the Bethe-Salpeter equation (on r2SCAN's bands) predicts that rhombohedral Mg2TeBr2 (space group R-3m, #166) has an E_b^BSE (lowest singlet exciton) of 0.154 eV and an E(first non-dark singlet) − E(S_1) of 0.000 meV.
DFT-r2SCAN gives a (001)-oriented surface of tetragonal NaIrGe (space group P4/nmm, #129) a WF of 2.31 eV.
DFT-HSE06 gives monoclinic CsAg2BiS3 (space group P2_1/c, #14) a calculated band gap E_g of 1.74 eV.
DFT-r2SCAN predicts that a (31-3)-oriented surface of monoclinic ordered Sc0.25Al0.75N (space group Cm, #8) has a surface energy per unit area of 1.93 J m-2.
DFT-r2SCAN gives the (10-10) surface of YCu18Sc17O36 (space group P-3m1) an ionization potential (IP) of 4.90 eV.
r2SCAN+rVV10 gives hexagonal ZrNbGa (space group P6_3/mmc, #194) a formation energy per atom of -0.46 eV atom⁻¹.
DFT-r2SCAN predicts that PdAl6 (space group Cmcm) has an atomic volume of 16.1 Å3/atom.
G0W0 from r2SCAN, with the vacuum from r2SCAN gives a (110)-oriented surface of orthorhombic MgGa2SiN4 (space group Pmn2_1, #31) (remark: about 0.7 eV more on a face of like energy) a G0W0 ionization potential of the most stable surface of 6.67 eV and an electron affinity χ of the lowest-energy surface from G_0W_0 of 1.75 eV.
r2SCAN+rVV10 gives orthorhombic ordered Ba0.5Ca0.5Ga2O4 (space group Imm2, #44) a crystal density of 5.04 g/cm3, an energy above the convex hull of competing phases of -2 meV/atom and a crystal binding energy relative to isolated atoms of 5.33 eV atom⁻¹.
r2SCAN+DMFT at 600 K with a fixed double counting, paramagnetic gives monoclinic Co8Ni3 (space group C2/m, #12) (double counting: fixed, kelvin: 600) an energy gap from paramagnetic DMFT of 0.0 eV.
r2SCAN+rVV10 gives trigonal YSc2N3 (space group P-3m1, #164) a bulk elastic modulus of 198 GPa.
DFT-r2SCAN gives monoclinic La2Fe2Ge2N (space group C2/m, #12) a particle elongation (Gibbs–Wulff construction) of 1.03, a Wulff shape flatness of 1.36, a Wulff area ratio A_{hkl}/A_total for the dominant form of 32 %, a weighted surface energy γ̄ (Wulff shape) of 1.03 J m-2, an energy of formation of a 5 nm nanocrystal of -0.614 eV atom⁻¹ and a particle sphericity from the Wulff construction of 0.90.
HSEsol predicts that monoclinic Mg2Ni3O8 (space group C2/m, #12) has a net magnetic moment μ of 0.00 μB per atom.
DFT-r2SCAN predicts that tetragonal Hf4CoGe (space group P4/mcc, #124) has a surface energy γ of the lowest-energy face in its most stable termination of 1.79 J m-2.
DFT-r2SCAN gives Ti4Cd2N (space group Fd-3m) a bulk elastic modulus of 140 GPa.
DFT-r2SCAN predicts that tetragonal Nb3Ru5B2 (space group P4/mbm, #127) has a shear modulus G of 159 GPa and a Young's modulus E of 403 GPa.
r2SCAN+rVV10 predicts that the (101) surface of AgMg2AlTe4 (space group I-42m) has a surface energy per unit area of 0.51 J m-2.
DFT-HSE06 gives Ca2Ga2O2Se3 (space group P-3m1) a calculated band gap E_g of 0.66 eV.
DFT-HSE06 gives tetragonal In2SiTe (space group I-42d, #122) a formation energy per atom of -0.15 eV atom⁻¹.
r2SCAN+U predicts that orthorhombic InWO4 (space group Cmmm, #65) has a crystal density of 8.29 g/cm3 and an energy above the convex hull of competing phases of -34 meV/atom.
r2SCAN+rVV10 predicts that Sr4Pd3Zn (space group Pmm2) has a net magnetic moment μ of 0.00 μB per atom.
G0W0 from r2SCAN predicts that Ba8Pt8MoTe7O48 (space group P312) (gap: G0W0) (remark: may be a smaller cell's indirect gap) has a calculated E_g^dir (G0W0, no excitonic effects) of 3.59 eV.
DFT-r2SCAN predicts that hexagonal BaIn2P2 (space group P6_3/mmc, #194) has a formation energy per atom of -0.77 eV atom⁻¹.
DFT-r2SCAN gives monoclinic HfZr5N5 (space group C2/m, #12) a formation energy per atom of -1.79 eV atom⁻¹.